First-principles data

DFT-PBEsol gives an Ag dopant on a Mg site (Ag<sub>Mg</sub>) in In1 Mg4 Pd3 (P4/mmm) (1 out of 16) a density of states within about 0.4 eV of the Fermi level of 0.332 states/eV per atom. DFT-PBEsol gives Ge2 S8 Si1 Sn1 (P2) a shear modulus (Hill average) of 13.07 GPa, a Young's modulus (Hill average) of 32.23 GPa, a highest zone-centre vibration of the computed cell of 536.9 cm⁻¹, a Poisson's ratio (Hill average) of 0.233, a longitudinal speed of sound in a polycrystal of 3.450 km/s and a transverse speed of sound in a polycrystal of 2.035 km/s. HSE06+D3(BJ) gives a neutral Te vacancy (2-fold site) in As2Te5 (C2/m) (35-atom cell, As-rich) (remark: doubtful: it includes the strain energy of another functional's geometry) a formation energy of 1.3 eV. HSE12 gives Co5 Nb1 Ru1 W1 (Pmm2) a density of states within about 0.4 eV of the Fermi level of 0.291 states/eV per atom. DFT-HSE06 predicts that a neutral vacancy on the S sublattice (V<sub>S</sub>) (site 2 of 2) in Cd6 S5 Se1 (P31m) (36-atom simulation cell) has a theoretical widest gap near the Fermi level of 2.573 eV and a theoretical gap between filled and empty levels of 2.573 eV. DFT-PBEsol predicts that the (110) surface of InNiBi (F-43m) (9.0 Å film) has a work function of 4.3 eV. r²SCAN-L predicts that Hf1 Rh1 Sn1 (P-62c) has a density of states within about 0.4 eV of the Fermi level of 0.352 states/eV per atom. PET-OMAD-S (machine-learned potential) gives Zr3TaC2N2 (R-3m) a bulk modulus of 246 GPa. DFT-HSE06 predicts that the (110) facet of At2 Bi3 Li1 O4 (Amm2) (slab thickness = 7.9 Å) has an ionization energy of 4.8 eV. DFT-PBEsol predicts that B1 Ga2 Mg3 Ru3 (P31m) has a density of states within about 0.4 eV of the Fermi level of 0.542 states/eV per atom. AM05 gives a neutral Ta vacancy in a sheet of NiTa2S6 (27-atom cell, from the pure elements) (remark: doubtful: it includes the strain energy of another functional's geometry) a formation energy of 6.2 eV. MACE-MPA-0 (machine-learned potential) gives a Cu dopant on a Ni site (Cu<sub>Ni</sub>) in Ge1 Ni2 Sr1 (P6<sub>3</sub>/mmc) (1 out of 16) a substitution energy of 0.2 eV. OFR2 gives neutral Ni on the As site (Ni<sub>As</sub>) (site 2 of 3) in As4 Ca2 Ni1 Pd3 (P-4m2) (30-atom simulation cell) a density of states within about 0.4 eV of the Fermi level of 0.555 states/eV per atom. Measurements on SrFeO3 (Pm-3m) find an ordered moment of 2.7 μB (perovskite, for Fe, 77 K, helical spin structure). SCAN+rVV10 predicts that cubic perovskite strontium ferrate(IV) has a density of states within about 0.4 eV of the Fermi level of 0.176 states/eV per atom, a spin polarisation near the Fermi level of 3.72 % and a largest spin moment on one atom of 3.312 μB. MACE-MPA-0 (machine-learned potential) gives a Zn dopant on a Bi site (Zn<sub>Bi</sub>) (site 3 of 4) in Bi4 O11 Ta2 (P-1) (1 out of 8) a substitution energy of 0.9 eV. optB88-vdW gives In2 Ta1 Ti5 (I4/mmm) (remark: doubtful: it includes the strain energy of another functional's geometry) an energy of mixing from Ti3In and Ta3In in the P4/mmm structure of -56.77 meV/atom. SG4 predicts that Al1 In1 O2 (I4mm) has a bulk modulus of 110 GPa. DFT-PBEsol predicts that an In dopant on a Bi site (In<sub>Bi</sub>) in tetragonal zircon bismuth vanadate (1 out of 8) has a substitution energy of 0.2 eV. BEEF-vdW gives P1 Sb3 Sr4 Zn2 (Cm) (remark: doubtful: it includes the strain energy of another functional's geometry) a formation energy of -0.9 eV/atom. BEEF-vdW gives the (001) facet of Co2 Fe3 (I4/mmm) (slab thickness = 14.1 Å) a work function of 4.2 eV. DFT-PBEsol predicts that a (100)-oriented slab of Ge1 La3 N1 (ca. 10 Å thick, in the ordered crystal's own setting, outermost La sites occupied by Ce) has a net magnetic moment of 0.2 μB/atom. PET-OMat-S (machine-learned potential) predicts that Ta substituting for Ti in TiMn2Ge (Fm-3m) (1 in 8) has a substitution energy of 0.5 eV. DFT-r2SCAN gives the (100) facet of Mo1 Si1 Ta1 (Pnma) (slab thickness = 3.4 Å) a surface energy of 2.8 J/m2. HISS gives Co2 Ni5 Pd7 (P3m1) a density of states within about 0.4 eV of the Fermi level of 0.380 states/eV per atom, a spin polarisation near the Fermi level of -41.90 % and a largest spin moment on one atom of 1.962 μB. DFT-PBEsol gives SrV4O10 (P-1) a largest spin moment on one atom of 0.448 μB. DFT-HSE06 predicts that Cu1 S7 Si1 Y3 (P6<sub>3</sub>) has a theoretical widest gap near the Fermi level of 2.732 eV and a theoretical gap between filled and empty levels of 2.732 eV. DFT-HSE06 predicts that Y2Sb4O8BrCl (I4/mmm) has a hole mass (harmonic mean over directions) of 0.709 m_e. HISS predicts that the (10-10) surface of MgHf2Pt4Zn (R-3m) (5.2 Å film) has a theoretical band gap of 0.0 eV. DFT-r2SCAN predicts that a Pd dopant on a Rh site (Pd<sub>Rh</sub>) (next to 6 Sc and 2 Zr) in Rh6 Sc5 Zr1 (C2/m) (1 out of 18) has a density of states within about 0.4 eV of the Fermi level of 0.518 states/eV per atom. DFT-r2SCAN predicts that the (0001) facet of Ca8 Pd6 Sr1 (R-3) (slab thickness = 12.0 Å) has a surface energy of 0.5 J/m2. r²SCAN+rVV10 predicts that Cl substituting for S in WSeS (P-6m2) (1 in 8) has a lattice constant a of 3.247 Å, a lattice constant c of 12.83 Å, a mean distance from the doped site to its 3 nearest neighbours of 2.550 Å and a change in volume per atom of 0.647 %. PET-MAD-S 1.6 (machine-learned potential) predicts that MgLa3Al2 (P4/mmm) has a volume of 29 Å³/atom.